Simulation summary

We ran GFN1-xTB (tight binding) on Ga2Al3SbAs4 [I-4m2] (remark: without LO-TO splitting) and found that its highest phonon wavenumber at q = 0 (without LO–TO splitting) is 371 cm-1. We ran GGA-PBE on IrAl3 [Pmm2] and found that its K_0 is 146 GPa. When In2GaAsSb2 [Imm2] ((010)-plane biaxial strain: +1.2%) is calculated with PET-OMat-S (machine-learned potential) (remark: without LO-TO splitting), the highest phonon wavenumber at q = 0 (without LO–TO splitting) is 201 cm-1. When Lu2FeCoC2 [Pmmm] (+1.2% biaxial strain in the (100) plane) is calculated with GGA-PBEsol, the net magnetic moment μ is 0.3 μB per atom. When GeSiC2 [P-4m2] is calculated with DFT-LDA, the hole conductivity effective mass (directional harmonic mean) is 0.425 mₑ. We ran MACE-MPA-0 (machine-learned potential) on rock-salt EuO (uniaxial strain ε = +0.5% along [111]) and found that its energy relative to the unstrained structure is 0.194 meV/atom and its uniaxial stress σ (positive in tension) is 0.750 GPa. When CdMn3Te4 [P-3m1] is calculated with GGA-PBE (remark: not the ground state), the net magnetic moment μ is 1.6 μB per atom. We ran MACE-MPA-0 (machine-learned potential) on NbSiC2 [P63mc] (remark: without LO-TO splitting) and found that its highest phonon wavenumber at q = 0 (without LO–TO splitting) is 561 cm-1. When TaTi3Si4 [Pmmm] is calculated with WC, the formation enthalpy is -0.5 eV atom⁻¹. When Ga5AlN6 [Cm] ((001)-plane biaxial strain: +1.2%) is calculated with GGA-PBE, the unit-cell edge length a is 16.84 Å, the lattice parameter b is 3.242 Å, the length of lattice vector c is 5.182 Å, the mass density is 5.397 g cm⁻³, the average nearest-neighbor distance is 1.957 Å and the minimum first-shell distance around Al is 1.918 Å. When CaCdFe4O8 [R3m] is calculated with GGA-PBE, the formation enthalpy is -1.4 eV atom⁻¹. When PbHgTe2 [R3m] is calculated with PBE+D3(BJ), the minimum optical phonon frequency ω_min at the Γ point (imaginary modes negative) is 16.74 cm-1. When PbRuO3 [Pm-3m] (at 10 GPa) is calculated with GGA-PBEsol, the cell volume per atom is 12 Å3/atom. When KRbBi2F8 [P2/m] is calculated with GGA-PBEsol (remark: without LO-TO splitting), the highest phonon wavenumber at q = 0 (without LO–TO splitting) is 421 cm-1. We ran r²SCAN+SOC on TiWAl6 [P4/mmm] and found that its formation enthalpy is -0.3 eV atom⁻¹. When BaSrZr2O6 [Amm2] (uniaxial strain ε = -1.2% along [001]) is calculated with SevenNet-0 (machine-learned potential), the cell volume per atom is 15 Å3/atom. We ran GGA-PBE on CSi9 [I-4m2] (remark: without LO-TO splitting) and found that its highest phonon wavenumber at q = 0 (without LO–TO splitting) is 555 cm-1. When ScVC2 [R-3m] (biaxially strained by +1.5% in the (0001) plane, cell otherwise fixed) is calculated with GGA-PBE, the average nearest-neighbor distance is 2.175 Å, the minimum first-shell distance around V is 2.135 Å and the longest center-to-vertex distance in the V coordination polyhedron is 2.135 Å. When GeZrO4 [P-4m2] (keeping the HfZrO4 lattice) is calculated with AM05, the calculated min. direct gap is 0.224 eV. We ran SCAN on BiRuAl2O6 [R3] (pressurized to 5 GPa) and found that its calculated E_gap is 0.0 eV. We ran GGA-PBEsol on Mo4S3Se3Te2 [P3m1] (remark: doubtful: the gap is so narrow that the bands may be inverted) and found that its hole conductivity effective mass (directional harmonic mean) is 0.939 mₑ. We ran PBE+D3(BJ) on AuGaS2 [P3m1] (keeping the InGaS2 lattice) and found that its mean density of states in a window of roughly ±0.2 eV centred on E_F is 0.589 states/eV per atom. When B4N3P [Imm2] is calculated with PBE+D3(BJ), the effective mass of electrons is 0.34 mₑ. We ran GGA-PBEsol on Fe5Mo3 [Im-3m] and found that its net magnetic moment μ is 1.2 μB per atom. When PbHgI4 [R-3m] is calculated with r²SCAN+rVV10, the hole conductivity effective mass (directional harmonic mean) is 0.892 mₑ. When IrMnSb [F-43m] (keeping the NiMnSb lattice) is calculated with PBEsol+SOC, the mean density of states in a window of roughly ±0.2 eV centred on E_F is 0.320 states/eV per atom, the average band velocity magnitude at E_F is 5.304 10⁵ m/s and the maximum local spin moment is 2.990 μB. We ran GGA-PBEsol on HfTi4C2N3 [R3m] (+0.5% biaxial strain in the (0001) plane) and found that its cell volume per atom is 10 Å3/atom. We ran revTPSS on Sn4Ge3C3 [Imm2] (remark: doubtful: it includes the strain energy of another functional's geometry) and found that its formation enthalpy is 0.6 eV atom⁻¹. When AlB2N3 [P-6m2] is calculated with PBE+D3(BJ), the cell volume per atom is 11 Å3/atom. We ran PET-OMat-S (machine-learned potential) on MnCo2 [Fd-3m] and found that its formation enthalpy is 0.0 eV atom⁻¹. We ran SevenNet-0 (machine-learned potential) on Ge2ZrTiO6 [R3m] (uniaxial strain ε = -1.2% along [0001]) and found that its energy relative to the unstrained structure is 0.579 meV/atom and its uniaxial stress σ (positive in tension) is -1.131 GPa. We ran optB88-vdW on Li2SnWO6 [R3] and found that its calculated min. direct gap is 2.814 eV.